Simulation summary

* Cu2ZnSiSeS3 (Cm): HSE calculated direct gap E_g^dir 2.28 eV
* cadmium iron oxide spinel ferrite: r²SCAN formation energy per atom -1.52 eV/atom [experiment: formation enthalpy = -1069.8 kJ/mol]
* Ruddlesden-Popper MnSr₂O₄: r2SCAN+DMFT at 600 K with no U on the anions DMFT absorption onset (α = 5 μm⁻¹) in the insulating state 1.9 eV, α_sol (200 nm insulator film, DMFT) 43 %, DMFT-calculated linear absorption coefficient for 633 nm light 5.9 per μm, DMFT reflectance at 633 nm 22 %
* Sr5Sn2P6 (Pbam): strained cells' stresses (r2SCAN+rVV10) longitudinal modulus C_L as entered in AMSET 91 GPa
* AlY₂Te (Cmcm): r²SCAN phonon mean free path at which the normalized cumulative κ_L reaches 0.5 (BTE with r2SCAN, T = 300 K) 30.8 nm, four-phonon scattering fraction for heat-carrying modes at 300 K from the Boltzmann transport equation with r2SCAN 9.0 %
* InScTe₃ (R3m): optB88-vdW calculated electronic band gap 0.53 eV
* V₂TiC (Cmcm): r²SCAN rms Fermi velocity 2.58 10⁵ m/s
* ZrSnO3 (R-3): r²SCAN volume per atom 18.2 Å3/atom
* Cu₂Ni₅V (I4/mmm), (116)-oriented surface, spin-paired calculation: r²SCAN surface formation energy 2.33 J m-2
* BaIrSi (P4/nmm): optB86b-vdW formation energy per atom -0.73 eV/atom
* VTi₅C₆ (C2/m): r²SCAN room-temperature resistivity 21.3 μΩ cm
* ScCuGe (P-62m): r²SCAN density 6.23 g/cc, E_compound − E_competing phases -62 meV atom⁻¹, cohesion energy 4.64 eV/atom, electronic DOS g(E_F) 0.15 per eV per atom
* Au₅Pd₄ (I4/mmm), (301)-oriented surface: r²SCAN surface formation energy 1.21 J m-2
* ZnPd₄ (R3̄m): r²SCAN ω_p,mid/ω_p,max (principal values) 1, flat-surface solar absorptance 29 %, visible light transmittance of a film 10 nm thick 25 %, −ε_1/ε_2 at 532 nm 0.66, R(532 nm) 64 %, polarization-dependent reflectance difference (532 nm) 7 points
* Pr3Si2S8I (C2/c), (100) surface: r2SCAN+rVV10 surface formation energy 0.57 J m-2
* CoCu₂TeO₆ (I2₁2₁2₁): HSE volume per atom 11.0 Å3/atom
* cobalt ludwigite (Co₃O₅B): r2SCANh total magnetic moment per atom 0.33 μB/atom
* IrSbTe (P2₁3), temperature: 600, bands: hse06, carriers: holes, doping: 19: AMSET without the carriers' screening of phonons (r2SCAN's bands fitted to HSE06's, with spin-orbit coupling) p-type Seebeck coefficient S (10¹⁹ cm⁻³, 600 K, AMSET) 454 μV/K, maximum p-type power factor at 600 K from AMSET 96.3 μW/(cm K²), AMSET best-axis power factor S²σ at optimal hole doping at 600 K 96.3 μW/(cm K²), AMSET p-type PF_best/PF_worst at 600 K and the optimal doping for the best axis 1.0, dimensionless figure of merit at 600 K, optimized over hole concentration, for an assumed phonon thermal conductivity 2.26
* InKO (C2/m), carriers: holes, per-atom: 0.1: r²SCAN superconducting critical temperature T_c at a hole concentration of 0.1 per atom in r2SCAN 1.7 K, superconducting critical temperature T_c at a hole doping of 0.1 per atom (anisotropic theory, r2SCAN) 1.7 K, r2SCAN λ_ep at a hole doping of 0.1 h⁺/atom 0.54, logarithmic average phonon frequency ω_log at 0.1 holes per atom in r2SCAN 11.7 meV
* cadmium diarsenide (CdAs₂) (I4₁22), (110)-oriented surface: r2SCAN+rVV10 surface formation energy 0.74 J m-2
* Sc4S3 (Cmmm): r²SCAN r2SCAN plasma frequency 2.92 eV, line resistivity at 8 nm linewidth and 300 K (square cross-section, r2SCAN) 57.1 μΩ cm, Ziman resistivity ρ_e-ph at T = 77 K (r²SCAN) 5.72 μΩ cm, Drude momentum relaxation time at T = 300 K calculated with r²SCAN 12.2 fs, r2SCAN relative temperature coefficient of the electron-phonon resistivity, d(ln ρ)/dT, at 300 K 0.382 % per K, ρ_max/ρ_min over crystal directions in r2SCAN 1.86
* Ca2PtGe3 (P6/mmm): r²SCAN G-modulus 45 GPa, Young's modulus E 112 GPa
* Al₆PtTb₂Si₄ (R3̄m), (101̄7)-oriented surface: r²SCAN workfunction 3.82 eV
* GaMg₂PN₄ (Pmn2₁): TASK calculated TASK band gap indirectness (E_dir − E_g) 0.00 eV
* W₂BaO₆ (C2/m): HSE06, of the electrons alone, at long wavelengths linear birefringence 0.567, refractive index 2.074
* Cu₂BaO₂ (I4₁/amd): strained cells' stresses (r2SCAN+U) longitudinal modulus C_L as entered in AMSET 107 GPa
* Hf₄YN₄ (I4/m): r²SCAN formation energy per atom -1.69 eV/atom
* chalcopyrite magnesium germanium diphosphide: Boltzmann equation in r2SCAN+rVV10 fraction of the phonon thermal conductivity carried by interband tunneling at 300 K (r2SCAN BTE) 0.95 %, κ_L anisotropy (max/min) at 300 K from the r²SCAN phonon BTE 1.15, minimum over directions of the lattice thermal conductivity κ_l at 300 K from r2SCAN Boltzmann transport 21.71 W/mK, r2SCAN BTE mode-averaged phonon linewidth normalized by frequency at 300 K 0.70 %, directionally averaged lattice thermal conductivity κ_L at 300 K from the r2SCAN phonon BTE 22.76 W/mK
* 1T-hafnium(IV) telluride: r2SCAN+rVV10 G-modulus 21 GPa, Young's modulus E 50 GPa
* Pt₂DyGe₂ (I4/mmm): r2SCAN+rVV10 formation energy per atom -0.87 eV/atom
* cotunnite-type barium dihydride: HSE calculated direct gap E_g^dir 4.43 eV
* TiThO₄ (I4₁/amd): r²SCAN calculated direct gap E_g^dir 4.54 eV